Simulation summary

[r2SCANh] CdI2-type VCl2 (remark: in its own antiferromagnetic order): magnetic moment = 0.00 μB per atom